PBEsol predicts that SrZnC2O6 in R-3, no. 148 has an elastic constant C13 of 66.25 GPa, an elastic constant C33 of 98.51 GPa, an elastic constant C44 of 31.44 GPa, a Poisson's ratio (Hill average) of 0.349, a longitudinal speed of sound in a polycrystal of 5.870 km/s and a transverse speed of sound in a polycrystal of 2.825 km/s.

PBEsol predicts that Mg4HgSSe4 in R3m has a mean electron effective mass of 0.12 m_e.

PBEsol gives Ga4N3P in P3m1, no. 156 a volume of 13.3 Å³/atom.

MACE-MPA-0 (machine-learned potential) gives HfMo3C2N2 in P3m1, no. 156 a formation energy of -0.33 eV/atom.

PBEsol gives ZrCo3B in Pm-3m (on the lattice of ZrRh3B) a density of states within about 0.2 eV of the Fermi level of 0.439 states/eV per atom and a largest spin moment on one atom of 0.000 μB.

PBEsol gives Sc2InAlN4 in P4mm, no. 99 (remark: without LO-TO splitting) a highest zone-center phonon frequency of 734 cm-1.

SevenNet-l3i5 (machine-learned potential) predicts that MnAl2Si in P6_3/mmc, no. 194 has a shear modulus (Hill average) of 44.98 GPa, a Young's modulus (Hill average) of 118.5 GPa, an elastic constant C11 of 204.7 GPa, an elastic constant C12 of 136.3 GPa, an elastic constant C13 of 39.28 GPa and an elastic constant C33 of 167.5 GPa.

HSE06 gives ScGaAl2N4 in Cmmm, no. 65 ((100) plane strained biaxially by +2%, remaining dimensions unchanged) a theoretical band gap of 3.49 eV.